Q: What does r2SCAN give for Ni substituting for Sc (site 2 of 2) in Sc2S3 in Fddd (1 in 16)?
A: The M_tot per cell is 1 μB and the largest on-site spin moment is 0.939 μB.

Q: What does r2SCAN+D3(BJ)-ATM give for the point defect Cl(S) in CuBSSe in Cc, no. 9 (substituted fraction x = 1/10)?
A: The M_tot per cell is 1 μB and the largest on-site spin moment is 0.227 μB.